DFT results

CaAlBr6 (Fm-3m) by r²SCAN → density 2.984 g/cm³, mean distance to the nearest neighbour 2.524 Å, lattice constant a 10.68 Å, mean distance from the Br site to its first shell of neighbours 2.475 Å
L10 CoPt, +4.5% isotropic strain within the (001) plane by MACE-MPA-0 (machine-learned potential) → energy relative to the unstrained cell 42.42 meV/atom, mean in-plane stress, positive in tension 10.21 GPa
Ag₅Cu₃ (I4mm) by r2SCAN+SOC → density of states within about 0.2 eV of the Fermi level 0.249 states/eV per atom
Zr₂Nb₂Ge₃ (C2/m) by r2SCAN-L → density of states within about 0.2 eV of the Fermi level 0.429 states/eV per atom
CHN₅O₃ (Cc), under uniaxial strain of -2.4% in the [001] direction by r2SCAN+D3(BJ) (remark: doubtful) → hole mass (harmonic mean over directions) 3.988 m_e
Mn2Au3 (I4/mmm) by r²SCAN → lattice constant a 3.358 Å, lattice constant c 14.81 Å, density 13.94 g/cm³, mean distance to the nearest neighbour 2.754 Å
K5AgO2Se (P4/mmm), +2% uniaxial strain along [001] by HISS → calculated band gap 3.28 eV
YWF6 (Fm-3m) by PET-MAD-S 1.6 (machine-learned potential) → volume 18.8 Å³/atom